Computed values

DD-PBE0 on HSE06 geometries predicts that interstitial As in diamond cubic Si [Fd-3m] (charge 0, spin 1/2, about Cs symmetry, nucleus: Si with 4 Si at 2.31 to 2.38 Å, 2.83 Å from the atom with the most spin, mean of 2 alike) (remark: the isotropic part lacks core polarization) has an isotropic hyperfine constant a(²⁹Si) of -23.7 MHz and an anisotropic ²⁹Si hyperfine constant b (A∥ = a + 2b) of -1.46 MHz.